| formula | space group | system | functional | remark | result |
|---|---|---|---|---|---|
| Be3Ir4Si | I4/mmm, #139 | (001)-oriented surface | DFT-r2SCAN | - | E_surf 2.68 J/m2 |
| B10Ni11Ta12 | P-6m2, #187 | (10-10)-oriented surface, no spin | DFT-r2SCAN | - | E_surf 2.49 J/m2 |
| MgF2(110)/HfS2(0001), lattice match 2 | - | - | r2SCAN+rVV10 with HSE06 band edges | - | VBM of the film relative to the substrate -4.29 eV; CBM of the film relative to the substrate 3.50 eV |
| TiGe2/AlGaSb2(110) contact | - | - | DFT-r2SCAN | - | specific interfacial energy 1.13 J/m2 |
| Pt3Si(110) contact to monoclinic ZrO2(110) | - | - | r2SCAN+rVV10 with HSE06 band edges | this method failed a lab check: a barrier's change between two metals on one substrate | n-type SBH 1.97 eV; p-type SBH 3.24 eV |
| CdSiAs2(110) on top of LaSF(001) | - | - | r2SCAN+rVV10 | - | work of separation per unit area 0.560 J/m2; shortest interfacial contact distance 2.30 angstrom; interface dipole potential 0.344 eV |
| LaPt/amorphous Al2O3 | - | - | DFT-r2SCAN | a learned potential made the glass; this method failed a lab check: effective work function on HfO₂ | effective metal work function 3.43 eV |
| K2Se(110)/Cu3NbS4(110) | - | - | r2SCAN+rVV10 with HSE06 band edges | - | VBM of the film relative to the substrate 0.0726 eV; CBM of the film relative to the substrate 0.455 eV |
| P-3m1 La2O2Se(01-11) on P-3m1 La2O2S(01-11) | - | - | r2SCAN+rVV10 with HSE06 band edges | - | VBM of the film relative to the substrate 0.851 eV; CBM of the film relative to the substrate 0.0298 eV |
| Hg4O16PbSn3Zn4 | P2, #3 | (110)-oriented surface | DFT-r2SCAN | - | E_surf 0.82 J/m2 |
| amorphous GaLaO3/GaN interface | - | - | r2SCAN with hybrid band edges | a learned potential made the glass | VBM of the semiconductor relative to the insulator 0.878 eV |
| SrO(100)/Ba4As2O(001) | - | - | r2SCAN+rVV10 with HSE06 band edges | - | VBM of the film relative to the substrate -2.28 eV; CBM of the film relative to the substrate 1.36 eV |